DFT results

Task: estimate the TASK result for an O vacancy near the interface of a-SiO₂ on ML MoS₂ (5.1 Å from interface 1 in a-SiO₂, coordinated by 2 Si) (remark: one site in one model; shallow levels aren't counted).
Answer: q (stable for all EF in the 1L-MoS₂ gap) 0.00 e

Task: estimate the TASK result for an O vacancy near the interface of amorphous HfO2 on monolayer MoS2 (1.6 Å into the amorphous HfO2 from interface 2, at a site bonded to 3 Hf) (remark: one site in one model; shallow levels aren't counted; the defect moves or rebonds away from this site; a lower structure may be missing).
Answer: q (stable for all EF in the 1L-MoS₂ gap) 2 e